Relaxed structures from a DFT study of interstitial Si at the 90° Shockley partial in Si (Fd-3m)

They can include metastable forms and reference structures, such as a clean host or a free molecule. Learned potentials proposed many of the starting structures, and made any amorphous part.

The defect in the dipole's cell (Si577), relaxed in r2SCAN:
577
Lattice="18.8433 -18.9121 -0.0004 21.0148 18.9121 -0.0003 0 0 15.3992" pbc="T T T"
Si 16.451 -12.995 0.037
Si 23.084 -12.991 0.043
Si 18.667 -12.208 0.034
Si 25.255 -12.158 0.039
Si 11.927 -9.847 0.028
Si 7.477 -6.654 0.046
Si 9.707 -5.787 0.043
Si 30.7 3.386 0.044
Si 30.711 5.808 0.046
Si 32.944 6.668 0.046
Si 26.254 9.06 0.002
Si 28.494 9.86 0.029
Si 15.166 12.177 0.025
Si 21.76 12.208 0.031
Si 17.348 12.988 0.033
Si 23.975 12.997 0.041
Si 21.011 -16.152 0.091
Si 16.546 -15.357 0.069
Si 9.699 -3.371 0.064
Si 31.758 -2.871 0.116
Si 5.075 -2.747 0.1
Si 37.918 -0.396 0.135
Si 35.339 2.761 0.074
Si 8.649 2.9 0.127
Si 4.343 3.569 0.096
Si 17.263 15.336 0.081
Si 23.88 15.356 0.08
Si 19.429 16.161 0.077
Si 2.501 0.405 0.177
Si 35.636 0.402 0.158
Si 4.753 -0.391 0.251
Si 9.096 0.622 0.526
Si 31.147 -0.643 0.567
Si 11.361 0.632 1.426
Si 28.94 -0.662 1.533
Si 15.738 -0.395 1.7
Si 26.389 -3.618 1.84
Si 13.148 -3.473 1.825
Si 19.887 -3.545 1.843
Si 28.595 -2.945 1.829
Si 15.447 -2.741 1.825
Si 22.119 -2.74 1.843
Si 22.35 -0.386 1.809
Si 17.996 0.396 1.772
Si 24.583 0.417 1.795
Si 18.279 2.744 1.825
Si 11.775 2.914 1.787
Si 20.514 3.549 1.843
Si 13.989 3.599 1.808
Si 14.052 5.938 1.848
Si 21.939 -9.851 1.921
Si 15.292 -9.84 1.925
Si 28.519 -9.794 1.873
Si 17.523 -9.057 1.917
Si 24.134 -9.048 1.915
Si 30.734 -6.785 1.872
Si 17.554 -6.694 1.88
Si 24.146 -6.708 1.881
Si 13.085 -5.854 1.878
Si 19.785 -5.903 1.877
Si 26.349 -5.948 1.863
Si 24.946 2.757 1.85
Si 27.247 3.498 1.86
Si 20.629 5.908 1.874
Si 27.329 5.874 1.896
Si 16.258 6.707 1.867
Si 22.861 6.7 1.886
Si 9.687 6.802 1.865
Si 16.281 9.051 1.903
Si 22.9 9.062 1.918
Si 11.903 9.811 1.873
Si 18.48 9.849 1.914
Si 25.131 9.848 1.931
Si 17.69 -16.145 2
Si 19.889 -15.353 2.005
Si 13.089 -13.015 1.971
Si 19.783 -12.997 1.965
Si 15.317 -12.211 1.957
Si 21.98 -12.203 1.962
Si 10.813 -9.024 1.955
Si 10.828 -6.62 1.957
Si 32.912 -5.974 1.955
Si 6.322 -5.885 1.976
Si 32.852 -3.64 2.02
Si 6.252 -3.513 2.011
Si 34.986 -2.761 2
Si 8.472 -2.648 2.024
Si 31.945 2.68 1.999
Si 5.443 2.77 2.03
Si 34.175 3.526 1.999
Si 7.57 3.664 2.039
Si 7.509 5.995 1.97
Si 29.59 6.637 1.96
Si 29.607 9.039 1.957
Si 18.447 12.201 1.952
Si 25.111 12.218 1.962
Si 20.643 13.002 1.957
Si 20.544 15.359 1.996
Si 22.74 16.152 2.008
Si 1.409 -0.401 2.078
Si 34.583 -0.417 2.119
Si 39.008 0.407 2.054
Si 5.82 0.425 2.197
Si 32.297 0.343 2.321
Si 8.096 -0.309 2.385
Si 12.373 -0.302 3.421
Si 28.011 0.309 3.516
Si 14.664 0.408 3.599
Si 12.026 -2.645 3.741
Si 19.059 -0.399 3.713
Si 25.722 -0.399 3.655
Si 21.305 0.41 3.738
Si 14.993 2.752 3.725
Si 10.774 3.763 3.737
Si 18.636 -9.843 3.847
Si 25.224 -9.825 3.844
Si 20.85 -9.05 3.842
Si 14.168 -9.049 3.846
Si 27.421 -9.05 3.803
Si 14.196 -6.668 3.808
Si 20.879 -6.692 3.806
Si 27.421 -6.731 3.791
Si 29.642 -6.055 3.791
Si 16.449 -5.903 3.8
Si 23.092 -5.89 3.802
Si 29.643 -3.752 3.766
Si 16.546 -3.54 3.759
Si 23.188 -3.534 3.771
Si 18.805 -2.752 3.765
Si 25.407 -2.745 3.757
Si 28.387 2.656 3.761
Si 21.596 2.76 3.768
Si 17.214 3.541 3.751
Si 23.857 3.552 3.781
Si 17.322 5.897 3.787
Si 23.966 5.914 3.81
Si 10.78 6.068 3.778
Si 12.998 6.746 3.778
Si 19.537 6.697 3.801
Si 26.221 6.68 3.825
Si 13.001 9.066 3.8
Si 19.573 9.054 3.834
Si 15.198 9.839 3.832
Si 21.787 9.851 3.844
Si 21.01 -16.151 3.936
Si 16.556 -15.349 3.921
Si 16.456 -12.989 3.887
Si 23.084 -12.991 3.892
Si 18.671 -12.203 3.884
Si 25.256 -12.157 3.889
Si 11.929 -9.849 3.877
Si 7.477 -6.652 3.897
Si 9.708 -5.787 3.893
Si 9.7 -3.371 3.913
Si 5.075 -2.746 3.946
Si 35.358 2.76 3.93
Si 30.724 3.382 3.903
Si 4.342 3.569 3.944
Si 30.715 5.798 3.891
Si 32.948 6.664 3.893
Si 26.255 9.06 3.854
Si 28.494 9.863 3.881
Si 15.169 12.174 3.873
Si 21.759 12.211 3.876
Si 17.344 13.001 3.875
Si 23.974 12.999 3.888
Si 17.249 15.354 3.916
Si 23.88 15.359 3.925
Si 19.426 16.161 3.924
Si 31.771 -2.877 3.958
Si 37.947 -0.394 3.985
Si 2.491 0.404 4.007
Si 35.684 0.401 4.016
Si 8.649 2.901 3.977
Si 4.748 -0.39 4.09
Si 31.331 -0.596 4.354
Si 9.099 0.624 4.374
Si 29.084 -0.609 5.349
Si 11.362 0.633 5.275
Si 15.732 -0.395 5.553
Si 22.414 -0.387 5.643
Si 17.989 0.398 5.626
Si 24.683 0.401 5.612
Si 11.775 2.915 5.636
Si 28.521 -9.792 5.725
Si 30.738 -6.78 5.727
Si 17.558 -6.691 5.73
Si 24.165 -6.69 5.73
Si 13.084 -5.854 5.729
Si 19.79 -5.899 5.727
Si 26.371 -5.919 5.712
Si 26.434 -3.58 5.684
Si 13.146 -3.473 5.676
Si 19.896 -3.54 5.694
Si 28.651 -2.892 5.668
Si 15.445 -2.741 5.676
Si 22.132 -2.735 5.694
Si 18.276 2.746 5.676
Si 24.971 2.749 5.693
Si 27.274 3.477 5.7
Si 13.988 3.602 5.658
Si 20.511 3.551 5.692
Si 14.051 5.94 5.699
Si 20.627 5.908 5.723
Si 27.338 5.86 5.742
Si 16.258 6.705 5.716
Si 22.859 6.703 5.735
Si 9.687 6.804 5.716
Si 16.283 9.047 5.75
Si 11.904 9.816 5.726
Si 13.096 -13.014 5.821
Si 19.79 -12.991 5.814
Si 15.322 -12.207 5.808
Si 21.987 -12.195 5.811
Si 15.295 -9.837 5.775
Si 21.948 -9.841 5.771
Si 17.527 -9.053 5.767
Si 10.815 -9.026 5.805
Si 24.144 -9.034 5.765
Si 10.828 -6.621 5.807
Si 32.92 -5.978 5.804
Si 6.321 -5.882 5.824
Si 34.187 3.527 5.848
Si 7.509 5.996 5.82
Si 29.595 6.633 5.805
Si 29.61 9.037 5.804
Si 22.899 9.065 5.766
Si 18.48 9.852 5.76
Si 25.13 9.851 5.779
Si 18.448 12.205 5.793
Si 25.111 12.221 5.809
Si 20.646 13.001 5.805
Si 20.548 15.356 5.839
Si 17.702 -16.14 5.851
Si 19.898 -15.346 5.854
Si 32.865 -3.647 5.863
Si 6.252 -3.511 5.859
Si 35 -2.763 5.852
Si 8.472 -2.647 5.872
Si 1.433 -0.398 5.923
Si 39.045 0.414 5.893
Si 31.969 2.657 5.854
Si 5.441 2.771 5.88
Si 7.568 3.665 5.889
Si 22.744 16.152 5.854
Si 34.66 -0.411 5.982
Si 5.82 0.425 6.038
Si 8.095 -0.309 6.229
Si 32.39 0.322 6.195
Si 12.368 -0.302 7.272
Si 28.116 0.288 7.397
Si 14.658 0.408 7.449
Si 25.792 -0.395 7.507
Si 27.43 -6.716 7.642
Si 29.648 -6.03 7.643
Si 16.451 -5.901 7.649
Si 29.657 -3.721 7.622
Si 16.548 -3.538 7.607
Si 23.21 -3.525 7.619
Si 18.809 -2.75 7.612
Si 25.435 -2.734 7.606
Si 12.023 -2.644 7.591
Si 19.077 -0.399 7.552
Si 21.334 0.408 7.565
Si 28.406 2.649 7.615
Si 14.992 2.752 7.575
Si 21.602 2.759 7.611
Si 17.213 3.544 7.602
Si 23.862 3.549 7.617
Si 10.773 3.762 7.587
Si 17.32 5.9 7.639
Si 10.779 6.067 7.628
Si 12.997 6.747 7.629
Si 19.537 6.697 7.649
Si 16.465 -12.983 7.738
Si 23.087 -12.986 7.743
Si 18.678 -12.197 7.734
Si 25.259 -12.151 7.739
Si 11.933 -9.848 7.728
Si 18.642 -9.837 7.697
Si 25.229 -9.817 7.695
Si 14.171 -9.046 7.696
Si 20.856 -9.044 7.691
Si 27.425 -9.038 7.653
Si 14.198 -6.666 7.658
Si 20.887 -6.686 7.655
Si 7.475 -6.65 7.744
Si 23.102 -5.882 7.651
Si 9.707 -5.786 7.743
Si 30.735 3.386 7.741
Si 30.723 5.802 7.736
Si 23.968 5.912 7.654
Si 26.222 6.68 7.664
Si 32.956 6.665 7.744
Si 13.001 9.068 7.652
Si 19.574 9.053 7.679
Si 26.255 9.061 7.698
Si 15.202 9.831 7.68
Si 21.788 9.849 7.693
Si 28.492 9.865 7.724
Si 15.178 12.161 7.717
Si 21.762 12.207 7.724
Si 17.353 12.993 7.723
Si 23.976 12.998 7.738
Si 21.013 -16.147 7.788
Si 16.57 -15.342 7.772
Si 9.697 -3.37 7.763
Si 31.796 -2.871 7.798
Si 5.078 -2.746 7.794
Si 38.01 -0.392 7.826
Si 35.775 0.417 7.847
Si 35.376 2.765 7.779
Si 8.647 2.901 7.826
Si 4.345 3.573 7.795
Si 17.266 15.344 7.761
Si 23.884 15.357 7.772
Si 19.441 16.157 7.771
Si 4.761 -0.389 7.937
Si 2.515 0.41 7.85
Si 31.427 -0.585 8.22
Si 9.09 0.622 8.226
Si 11.355 0.632 9.126
Si 29.173 -0.584 9.306
Si 15.736 -0.394 9.396
Si 24.686 0.404 9.442
Si 26.454 -3.562 9.541
Si 13.146 -3.472 9.524
Si 19.901 -3.538 9.54
Si 28.676 -2.868 9.54
Si 15.445 -2.74 9.524
Si 22.138 -2.733 9.538
Si 22.418 -0.385 9.482
Si 17.996 0.397 9.464
Si 18.28 2.746 9.522
Si 24.964 2.752 9.535
Si 11.774 2.913 9.486
Si 27.26 3.49 9.531
Si 13.987 3.6 9.508
Si 20.516 3.551 9.538
Si 14.052 5.938 9.548
Si 15.298 -9.834 9.625
Si 21.952 -9.837 9.621
Si 28.521 -9.789 9.574
Si 17.529 -9.051 9.617
Si 24.147 -9.027 9.615
Si 30.737 -6.768 9.58
Si 17.56 -6.689 9.579
Si 24.171 -6.682 9.58
Si 32.931 -5.993 9.647
Si 13.084 -5.852 9.578
Si 19.793 -5.897 9.575
Si 26.377 -5.905 9.564
Si 20.629 5.909 9.571
Si 27.335 5.87 9.584
Si 29.591 6.646 9.642
Si 16.257 6.708 9.569
Si 22.862 6.7 9.583
Si 9.687 6.806 9.565
Si 29.607 9.045 9.648
Si 16.281 9.053 9.606
Si 22.899 9.063 9.616
Si 11.903 9.824 9.576
Si 18.484 9.843 9.608
Si 25.131 9.848 9.628
Si 18.456 12.192 9.638
Si 17.703 -16.137 9.708
Si 19.899 -15.343 9.708
Si 13.105 -13.012 9.674
Si 19.793 -12.987 9.666
Si 15.328 -12.203 9.659
Si 21.99 -12.192 9.662
Si 10.815 -9.023 9.653
Si 10.828 -6.619 9.656
Si 6.321 -5.884 9.675
Si 32.89 -3.668 9.689
Si 6.25 -3.512 9.711
Si 35.022 -2.772 9.694
Si 8.469 -2.647 9.724
Si 39.099 0.423 9.73
Si 31.973 2.691 9.694
Si 5.441 2.772 9.731
Si 34.201 3.528 9.703
Si 7.569 3.665 9.739
Si 7.509 5.997 9.67
Si 25.11 12.218 9.66
Si 20.652 12.994 9.653
Si 20.56 15.348 9.685
Si 22.752 16.151 9.702
Si 1.467 -0.397 9.767
Si 34.789 -0.409 9.8
Si 5.811 0.424 9.897
Si 32.563 0.399 10.023
Si 8.089 -0.309 10.085
Si 12.371 -0.302 11.121
Si 28.025 0.343 11.218
Si 14.663 0.407 11.296
Si 12.024 -2.645 11.441
Si 19.071 -0.399 11.394
Si 25.731 -0.381 11.373
Si 21.323 0.409 11.402
Si 14.994 2.751 11.424
Si 17.216 3.541 11.45
Si 10.773 3.763 11.437
Si 18.64 -9.84 11.547
Si 25.225 -9.821 11.544
Si 14.17 -9.046 11.545
Si 20.854 -9.045 11.541
Si 27.42 -9.044 11.502
Si 14.197 -6.666 11.507
Si 20.884 -6.687 11.504
Si 27.419 -6.725 11.492
Si 29.634 -6.042 11.502
Si 16.45 -5.901 11.497
Si 23.098 -5.882 11.5
Si 29.661 -3.736 11.484
Si 16.548 -3.538 11.454
Si 23.203 -3.526 11.468
Si 18.807 -2.75 11.457
Si 25.425 -2.728 11.456
Si 28.363 2.684 11.458
Si 21.601 2.759 11.459
Si 30.681 3.427 11.542
Si 23.863 3.547 11.466
Si 17.322 5.898 11.488
Si 23.968 5.91 11.504
Si 10.78 6.068 11.477
Si 12.999 6.746 11.477
Si 19.538 6.698 11.5
Si 26.224 6.676 11.517
Si 13.003 9.066 11.498
Si 19.574 9.055 11.534
Si 26.255 9.057 11.55
Si 15.199 9.844 11.537
Si 21.789 9.849 11.545
Si 21.012 -16.15 11.641
Si 16.549 -15.349 11.63
Si 16.46 -12.988 11.59
Si 23.085 -12.989 11.593
Si 18.675 -12.2 11.585
Si 25.257 -12.155 11.589
Si 11.932 -9.847 11.576
Si 7.476 -6.653 11.595
Si 9.706 -5.787 11.592
Si 9.697 -3.37 11.613
Si 31.822 -2.935 11.629
Si 5.075 -2.746 11.649
Si 31.148 -0.709 11.598
Si 35.351 2.733 11.649
Si 4.343 3.57 11.646
Si 30.713 5.828 11.573
Si 32.954 6.668 11.593
Si 28.493 9.86 11.577
Si 15.174 12.18 11.581
Si 21.761 12.208 11.579
Si 17.363 12.975 11.567
Si 23.975 12.998 11.59
Si 17.288 15.317 11.593
Si 23.881 15.358 11.628
Si 19.459 16.146 11.617
Si 38.096 -0.402 11.661
Si 2.495 0.405 11.724
Si 35.894 0.398 11.684
Si 8.648 2.901 11.677
Si 4.749 -0.39 11.799
Si 9.093 0.622 12.076
Si 32.975 0.574 12.569
Si 11.36 0.632 12.975
Si 28.828 -0.509 13.226
Si 15.738 -0.395 13.246
Si 22.374 -0.385 13.333
Si 17.998 0.396 13.314
Si 24.622 0.409 13.3
Si 11.775 2.914 13.336
Si 28.521 -9.793 13.423
Si 30.74 -6.783 13.424
Si 17.555 -6.692 13.427
Si 24.161 -6.688 13.43
Si 13.084 -5.853 13.427
Si 19.786 -5.901 13.423
Si 26.366 -5.912 13.414
Si 26.435 -3.569 13.389
Si 13.147 -3.472 13.374
Si 19.891 -3.542 13.388
Si 28.655 -2.865 13.39
Si 15.446 -2.74 13.373
Si 22.123 -2.737 13.385
Si 18.28 2.745 13.372
Si 24.953 2.751 13.394
Si 20.516 3.549 13.387
Si 27.254 3.486 13.402
Si 13.989 3.599 13.356
Si 14.053 5.938 13.396
Si 20.629 5.908 13.421
Si 27.333 5.866 13.443
Si 16.258 6.706 13.418
Si 22.862 6.7 13.432
Si 9.687 6.803 13.414
Si 11.906 9.813 13.423
Si 13.087 -13.016 13.529
Si 19.789 -12.992 13.516
Si 15.316 -12.211 13.507
Si 21.986 -12.196 13.512
Si 15.293 -9.84 13.473
Si 21.947 -9.842 13.471
Si 17.524 -9.055 13.466
Si 10.813 -9.025 13.502
Si 24.143 -9.033 13.464
Si 10.827 -6.62 13.505
Si 32.914 -5.956 13.51
Si 6.321 -5.885 13.526
Si 35.047 -2.831 13.528
Si 31.856 2.66 13.467
Si 7.509 5.996 13.519
Si 29.592 6.633 13.504
Si 29.607 9.037 13.503
Si 16.282 9.05 13.455
Si 22.9 9.062 13.466
Si 18.481 9.849 13.464
Si 25.131 9.848 13.478
Si 18.45 12.201 13.501
Si 25.11 12.218 13.51
Si 20.648 12.997 13.51
Si 20.55 15.352 13.549
Si 17.699 -16.144 13.555
Si 19.895 -15.348 13.557
Si 32.875 -3.613 13.581
Si 6.251 -3.513 13.562
Si 8.47 -2.647 13.574
Si 34.802 -0.501 13.557
Si 1.434 -0.4 13.649
Si 39.047 0.41 13.632
Si 5.441 2.77 13.581
Si 34.14 3.514 13.554
Si 7.569 3.664 13.589
Si 22.744 16.151 13.561
Si 5.814 0.424 13.749
Si 30.921 0.403 13.845
Si 8.092 -0.309 13.935
Si 12.374 -0.302 14.971
Si 14.666 0.407 15.147
Si 27.799 0.329 15.173
Si 27.419 -9.05 15.35
Si 27.416 -6.731 15.338
Si 29.636 -6.058 15.337
Si 16.449 -5.902 15.348
Si 29.636 -3.754 15.325
Si 16.547 -3.54 15.305
Si 23.173 -3.546 15.317
Si 18.806 -2.752 15.31
Si 25.388 -2.761 15.31
Si 12.026 -2.645 15.29
Si 19.064 -0.399 15.251
Si 25.578 -0.409 15.255
Si 21.312 0.41 15.266
Si 28.347 2.654 15.334
Si 14.995 2.751 15.274
Si 21.596 2.76 15.313
Si 17.217 3.54 15.3
Si 23.856 3.552 15.322
Si 10.774 3.762 15.286
Si 17.323 5.897 15.338
Si 10.78 6.067 15.327
Si 12.999 6.743 15.327
Si 13.002 9.062 15.348
Si 18.632 -9.847 15.396
Si 25.223 -9.825 15.393
Si 20.846 -9.055 15.39
Si 14.167 -9.049 15.394
Si 14.196 -6.668 15.357
Si 20.871 -6.698 15.354
Si 23.082 -5.898 15.351
Si 23.966 5.913 15.356
Si 19.539 6.697 15.35
Si 26.22 6.681 15.369
Si 19.574 9.054 15.385
Si 15.197 9.841 15.382
Si 21.789 9.848 15.396
